DFT results

* anti-ReO3 Cu3N, vanadium replacing Cu, 1 out of 24: HSE06 hybrid DFT (remark: doubtful: it includes the strain energy of another functional's geometry) substitution energy -0.21 eV